Computed values

r2SCAN and r2SCAN+rVV10 predicts that monoclinic ordered SiTe1.5S0.5 (Cm) (remark: signs depend on the cell's orientation) has a 11 component of the linear electro-optic tensor r of 1.77 pm/V, a 33 component of the linear electro-optic tensor r of -1.57 pm/V, a 31 component of the linear electro-optic tensor r of 0.97 pm/V, a 42 component of the linear electro-optic tensor r of -0.85 pm/V, a 23 component of the linear electro-optic tensor r of -0.62 pm/V and a 13 component of the linear electro-optic tensor r of -0.39 pm/V.
r2SCAN meta-GGA predicts that triclinic Ti3TeO8 (P1) (remark: signs depend on the cell's orientation) has a 43 component of the linear electro-optic tensor r of -1.70 pm/V, a 53 component of the linear electro-optic tensor r of -1.26 pm/V, a 32 component of the linear electro-optic tensor r of -1.22 pm/V, a 21 component of the linear electro-optic tensor r of 1.21 pm/V, a 23 component of the linear electro-optic tensor r of -0.62 pm/V and a 12 component of the linear electro-optic tensor r of -0.59 pm/V.
r2SCAN meta-GGA gives monoclinic K2NdP5O15 (Cc) (remark: signs depend on the cell's orientation) a 53 component of the linear electro-optic tensor r of 0.12 pm/V, a 31 component of the linear electro-optic tensor r of -0.07 pm/V, a 42 component of the linear electro-optic tensor r of 0.03 pm/V and a 21 component of the linear electro-optic tensor r of 0.00 pm/V.
r2SCAN meta-GGA gives hexagonal BaGaAsO (P6_3mc) (remark: signs depend on the cell's orientation) a 33 component of the linear electro-optic tensor r of 1.46 pm/V, a 51 component of the linear electro-optic tensor r of 0.86 pm/V and a 13 component of the linear electro-optic tensor r of -0.11 pm/V.
r2SCAN meta-GGA gives tetragonal Ba3Sr9Al4O16F4 (P422) (remark: signs depend on the cell's orientation) a 41 component of the linear electro-optic tensor r of -0.24 pm/V.
r2SCAN and r2SCAN+rVV10 predicts that orthorhombic strontium magnesium antimonide (Sr2MgSb2) (Cmc2_1) (remark: signs depend on the cell's orientation) has a 23 component of the linear electro-optic tensor r of 1.90 pm/V, a 42 component of the linear electro-optic tensor r of 1.21 pm/V, a 51 component of the linear electro-optic tensor r of -0.66 pm/V, a 33 component of the linear electro-optic tensor r of 0.35 pm/V and a 13 component of the linear electro-optic tensor r of 0.11 pm/V.
r2SCAN meta-GGA gives orthorhombic Ga5As3S3 (Pmm2) (remark: signs depend on the cell's orientation) a 51 component of the linear electro-optic tensor r of -2.14 pm/V, a 23 component of the linear electro-optic tensor r of 2.04 pm/V, a 42 component of the linear electro-optic tensor r of 2.00 pm/V, a 13 component of the linear electro-optic tensor r of -1.88 pm/V and a 33 component of the linear electro-optic tensor r of -0.15 pm/V.
r2SCAN meta-GGA predicts that trigonal CaAlSiH (P3m1) (remark: signs depend on the cell's orientation) has a 33 component of the linear electro-optic tensor r of -8.87 pm/V, a 51 component of the linear electro-optic tensor r of -0.61 pm/V, a 22 component of the linear electro-optic tensor r of 0.35 pm/V and a 13 component of the linear electro-optic tensor r of -0.17 pm/V.
r2SCAN meta-GGA gives triclinic Ag2InAsS4 (P1) (remark: signs depend on the cell's orientation) a 33 component of the linear electro-optic tensor r of -1.97 pm/V, a 52 component of the linear electro-optic tensor r of -1.95 pm/V, a 42 component of the linear electro-optic tensor r of 1.93 pm/V, a 23 component of the linear electro-optic tensor r of 1.39 pm/V, a 62 component of the linear electro-optic tensor r of 1.35 pm/V and a 63 component of the linear electro-optic tensor r of -1.31 pm/V.
r2SCAN meta-GGA gives triclinic bismuth tantalum oxide (Bi7Ta3O18) (P1) (remark: signs depend on the cell's orientation) a 33 component of the linear electro-optic tensor r of 3.73 pm/V, a 42 component of the linear electro-optic tensor r of 3.39 pm/V, a 12 component of the linear electro-optic tensor r of 3.27 pm/V, a 11 component of the linear electro-optic tensor r of 2.97 pm/V, a 62 component of the linear electro-optic tensor r of -1.87 pm/V and a 61 component of the linear electro-optic tensor r of 1.60 pm/V.
r2SCAN meta-GGA gives rhombohedral Cu3TeS3F (R3m) (remark: signs depend on the cell's orientation) a 22 component of the linear electro-optic tensor r of -4.69 pm/V, a 33 component of the linear electro-optic tensor r of -3.13 pm/V, a 13 component of the linear electro-optic tensor r of 1.82 pm/V and a 51 component of the linear electro-optic tensor r of 0.28 pm/V.
r2SCAN and r2SCAN+rVV10 predicts that BaAg2SnSe3S (P1) (remark: signs depend on the cell's orientation) has a 43 component of the linear electro-optic tensor r of 4.67 pm/V, a 11 component of the linear electro-optic tensor r of -4.02 pm/V, a 53 component of the linear electro-optic tensor r of 3.60 pm/V, a 22 component of the linear electro-optic tensor r of -2.53 pm/V, a 32 component of the linear electro-optic tensor r of 2.40 pm/V and a 23 component of the linear electro-optic tensor r of -2.16 pm/V.